| Compound | System | Theory | Remark | Result |
|---|---|---|---|---|
| fluorinated α-Al2O3(0001), with 10.2 F per nm² | ligand transfer F* + BCl3 → Cl* + BFCl2, which hands Cl to a top Al atom (originally bonded to 2 O and 2 F), 1.37 nm² cell | ωB97M-V//r2SCAN+rVV10 | not checked against measurements; the starting site has a lower form | energy of the most strongly bound state found relative to the separated reactants -0.95 eV; reaction energy from the most stable bound state found to the separated products 0.51 eV |
| alpha-AlF<sub>3</sub> (01-12), 5-fold coordinated site | ligand transfer F* + NbCl5 → Cl* + NbFCl4, which hands Cl to a top Al atom (originally bonded to 5 F), surface area of 1.92 nm² per cell | r2SCAN+rVV10 | not checked against measurements | energy of the most strongly bound state found relative to the separated reactants -2.12 eV |
| HfF<sub>4</sub> surface with (100) orientation | ligand transfer F* + CCl4 → Cl* + CFCl3, which hands Cl to a top Hf atom (originally bonded to 6 F), surface area of 1.52 nm² per cell | r2SCAN+rVV10 | not checked against measurements | energy of the most strongly bound state found relative to the separated reactants -0.61 eV; reaction energy from the most stable bound state found to the separated products 0.59 eV |
| fluorinated wurtzite ZnO(10-10) with 11.9 F/nm² | ligand transfer F* + HI → I* + HF, which hands I to a top Zn atom (originally bonded to 4 F and 1 O), surface area of 1.34 nm² per cell | ωB97M-V//r2SCAN+rVV10 | not checked against measurements; the surface is metastable, as it has a lower form | energy of the most strongly bound state found relative to the separated reactants -1.46 eV; reaction energy from the most stable bound state found to the separated products 0.59 eV |
| LiF(100) | ligand transfer F* + BCl3 → Cl* + BFCl2, which hands Cl to a top Li atom (originally bonded to 5 F), 1.18 nm² cell | ωB97M-V//r2SCAN+rVV10 | not checked against measurements | energy of the most strongly bound state found relative to the separated reactants -1.20 eV; reaction energy from the most stable bound state found to the separated products 0.84 eV |